DFT results

- MnTi2O5 in C2/c: r2SCAN+U nearest neighbours (Ti–O) 1.82 Å, nearest neighbours (Mn–O) 2.14 Å
- Rb2KPdO2 in Pnnm: r2SCAN+rVV10 energy above hull 85 meV/atom, cohesive energy 3.11 eV/atom, density 4.14 g/cm³
- KCdZn2(BO3)2F in P-31c: DFT-r2SCAN formation energy -2.20 eV/atom
- Ag3Al in I4/mmm: DFT-r2SCAN unscreened plasma energy of free electrons 8.75 eV, least unscreened plasma energy over polarisations 8.50 eV, plasmonic quality −ε1/ε2 at 633 nm 1.6, sunlight absorbed by an opaque piece 19 %, daylight through a 10 nm film 38 %, width of hyperbolic range 0.00 eV
- Mg6PtAu12 in R-3: DFT-r2SCAN electrons per atom (filled shells, Pt 5d) 9.3, band centre from the Fermi level (filled shells, Pt 5d) -3.39 eV, electrons per atom (filled shells, Au 5d) 9.8, band centre from the Fermi level (filled shells, Au 5d) -4.59 eV
- EuPt4In in F-43m: DFT-r2SCAN interband ε2 (3 eV) 14, interband ε2 (5 eV) 8.4
- Ca2RhRuO6 in P21/c: DFT-r2SCAN shear modulus 83.7 GPa, Young's modulus 218 GPa, Poisson ratio 0.30, density 5.58 g/cm³, hydrostatic bulk modulus 186 GPa, universal anisotropy index 0.53
- HfSb2 in P4/nmm: DFT-r2SCAN mean Bader basin volume (Hf) 15.9 Å³, mean Bader basin volume (Sb) 28.3 Å³
- Cr3IrN in Pm-3m: DFT-r2SCAN reflectance (450 nm) 57 %, reflectance (550 nm) 57 %, reflectance (633 nm) 53 %, reflectance (650 nm) 53 %
- BaCo4Sn6 in I-42m: DFT-r2SCAN volume 19.9 Å³/atom
- In3MoO7 in P21: r2SCAN+U log moment slope with log volume 0.56, hydrostatic bulk modulus 156 GPa
- BaRhAl4 in Pmma: DFT-r2SCAN elastic constant (C11) 121 GPa, elastic constant (C12) 46.8 GPa, elastic constant (C13) 27.8 GPa, elastic constant (C22) 129 GPa, elastic constant (C23) 35.5 GPa, elastic constant (C33) 75.6 GPa